DFT results

AgSbO2 [C2/c]
functional: DFT-HSE06
calculated band gap E_g: 2.2 eV